According to PBE0-D3(BJ)//ωB97X-D3(BJ), gaseous RhCp(C2H4)2 (name: (cyclopentadienyl)bis(ethylene)rhodium) (remark: not checked against measurements; the ion is at best metastable) has an adiabatic electron affinity of -0.12 eV and an anion vertical detachment energy of 0.53 eV.
According to ωB97M-V//ωB97X-D3(BJ), gaseous PCl(SH) (name: chloro(sulfanyl)phosphorus) (remark: not checked against measurements) has an adiabatic electron affinity of 1.76 eV.
According to r2SCAN-D4//ωB97X-D3(BJ), gaseous tBuSH (name: tert-butanethiol) (remark: not checked against measurements; the ion is at best metastable) has an adiabatic electron affinity (the anion is in loosely held pieces) of -0.27 eV and an anion vertical detachment energy (the anion is in loosely held pieces) of 2.32 eV.
According to ωB97M-V//ωB97X-D3(BJ), gaseous CH2C(O)OH (remark: not checked against measurements) has an adiabatic electron affinity of 1.75 eV.
At the CCSD(T)//ωB97X-D3(BJ) level, gaseous NEt (name: ethylnitrene) (remark: spin-contaminated) shows an adiabatic electron affinity of 0.21 eV.
According to ωB97M-V//ωB97X-D3(BJ), gaseous SiH2(iBu) (name: dihydrido(isobutyl)silicon) has an adiabatic electron affinity of 1.31 eV.
According to PBE0-D3(BJ)//ωB97X-D3(BJ), gaseous ZnH(hmds) (name: (bis(trimethylsilyl)amido)hydridozinc) (remark: not checked against measurements; the ion is at best metastable) has an adiabatic electron affinity of 0.01 eV and an anion vertical detachment energy of 1.13 eV.
At the CCSD(T)//ωB97X-D3(BJ) level, gaseous MoO2Cl(NH2) (name: amidochlorodioxomolybdenum) (remark: not checked against measurements; a structure keeps a stray imaginary mode) shows an adiabatic electron affinity of 1.81 eV and an anion vertical detachment energy of 2.62 eV.
According to PBE0-D3(BJ)//ωB97X-D3(BJ), gaseous CoF2(NH2) (name: amidodifluorocobalt) (remark: not checked against measurements; a structure keeps a stray imaginary mode) has an adiabatic electron affinity of 2.66 eV.
At the ωB97M-V//ωB97X-D3(BJ) level, gaseous BBr2(CO) (name: dibromo(carbonyl)boron) (remark: not checked against measurements) shows an adiabatic electron affinity of 1.76 eV.
According to ωB97M-V//ωB97X-D3(BJ), gaseous CH2CHCCF2 (remark: not checked against measurements) has an adiabatic electron affinity of 1.75 eV.
At the CCSD(T)//ωB97X-D3(BJ) level, gaseous Si(iPr)F3 (name: trifluoro(isopropyl)silane) (remark: the ion is at best metastable; a dipole-bound anion wouldn't show in this basis) shows an adiabatic electron affinity of -0.97 eV.
According to B2GP-PLYP-D3(BJ)//ωB97X-D3(BJ), gaseous Cu(acac)(N2) (name: (acetylacetonato)(dinitrogen)copper) (remark: not checked against measurements; the ion is at best metastable) has an adiabatic electron affinity of -0.39 eV and an anion vertical detachment energy of 0.17 eV.
According to B2GP-PLYP-D3(BJ)//ωB97X-D3(BJ), gaseous WH2F3 (name: trifluorodihydridotungsten) (remark: not checked against measurements; a ground state's spin is unsure) has an adiabatic electron affinity of 2.12 eV and an anion vertical detachment energy of 2.45 eV.
At the B2GP-PLYP-D3(BJ)//ωB97X-D3(BJ) level, gaseous SiCp (name: (cyclopentadienyl)silicon) (remark: not checked against measurements; a ground state's spin is unsure) shows an adiabatic electron affinity (the anion is rearranged) of 0.59 eV and an anion vertical detachment energy (the anion is rearranged) of 1.44 eV.
According to ωB97M-V//ωB97X-D3(BJ), gaseous Cu(Me-amd) (name: (N,N'-dimethylacetamidinato)copper) (remark: not checked against measurements) has an adiabatic electron affinity (the anion is rearranged) of 0.80 eV.
According to PBE0-D3(BJ)//ωB97X-D3(BJ), gaseous SMe (name: methanethiyl radical) (remark: this method's mean absolute error is over its lab check's limit) has an adiabatic electron affinity of 1.69 eV.
At the ωB97M-V//ωB97X-D3(BJ) level, gaseous InH2(NCMe) (name: (acetonitrile)dihydridoindium) (remark: not checked against measurements) shows an adiabatic electron affinity (the anion is in loosely held pieces) of 1.44 eV.
According to CCSD(T)//ωB97X-D3(BJ), gaseous NbOF (name: fluorooxoniobium) (remark: not checked against measurements; a ground state's spin is unsure) has an adiabatic electron affinity of 1.46 eV and an anion vertical detachment energy of 1.65 eV.
At the ωB97M-V//ωB97X-D3(BJ) level, gaseous GeH3(OH) (name: hydroxygermane) (remark: not checked against measurements; the ion is at best metastable) shows an adiabatic electron affinity of -0.72 eV and an anion vertical detachment energy of 0.69 eV.
According to ωB97M-V//ωB97X-D3(BJ), gaseous Ir(MeCp)(cod) (name: (1,5-cyclooctadiene)(methylcyclopentadienyl)iridium) (remark: not checked against measurements; the ion is at best metastable) has an adiabatic electron affinity of -0.79 eV and an anion vertical detachment energy of 0.34 eV.
According to ωB97M-V//ωB97X-D3(BJ), gaseous SeO2F (name: fluorodioxoselenium) has an adiabatic electron affinity of 4.41 eV.
According to CCSD(T)//ωB97X-D3(BJ), gaseous CF3OCF3 (name: bis(trifluoromethyl) ether) (remark: not checked against measurements) has an adiabatic electron affinity (the anion is in loosely held pieces) of 0.18 eV and an anion vertical detachment energy (the anion is in loosely held pieces) of 5.27 eV.
According to B2GP-PLYP-D3(BJ)//ωB97X-D3(BJ), gaseous ZrCpCl (name: chloro(cyclopentadienyl)zirconium) (remark: not checked against measurements; a ground state's spin is unsure) has an adiabatic electron affinity of 0.71 eV and an anion vertical detachment energy of 0.75 eV.
At the ωB97M-V//ωB97X-D3(BJ) level, gaseous CH3C(CH2)(CH3)C(O)OH (remark: not checked against measurements) shows an adiabatic electron affinity (the anion is rearranged) of 3.03 eV.
At the PBE0-D3(BJ)//ωB97X-D3(BJ) level, gaseous AlF3(NHMe2) (name: (dimethylamine)trifluoroaluminium) (remark: not checked against measurements; the ion is at best metastable; a dipole-bound anion wouldn't show in this basis) shows an adiabatic electron affinity (the anion is in loosely held pieces) of -0.54 eV.
At the ωB97M-V//ωB97X-D3(BJ) level, gaseous CF3SF5 (name: trifluoromethylsulfur pentafluoride) shows an adiabatic electron affinity of 1.46 eV.
According to B2GP-PLYP-D3(BJ)//ωB97X-D3(BJ), gaseous Ru(OH) (name: hydroxoruthenium) (remark: not checked against measurements; a ground state's spin is unsure) has an adiabatic electron affinity of 0.99 eV.
At the ωB97M-V//ωB97X-D3(BJ) level, gaseous ZnCl(NMe3) (name: chloro(trimethylamine)zinc) (remark: not checked against measurements) shows an adiabatic electron affinity (the anion is in loosely held pieces) of 1.61 eV.
According to r2SCAN-D4//ωB97X-D3(BJ), gaseous ReI5 (name: rhenium pentaiodide) (remark: not checked against measurements) has an adiabatic electron affinity of 3.56 eV.
According to ωB97M-V//ωB97X-D3(BJ), gaseous B(CH2Ph)Cl2 (name: (benzyl)dichloroborane) (remark: not checked against measurements) has an adiabatic electron affinity of 0.22 eV and an anion vertical detachment energy of 1.17 eV.
At the ωB97M-V//ωB97X-D3(BJ) level, gaseous Zr(iPr)(OMe)3 (name: isopropyltrimethoxozirconium) (remark: not checked against measurements; the ion is at best metastable) shows an adiabatic electron affinity of -0.44 eV and an anion vertical detachment energy of 0.65 eV.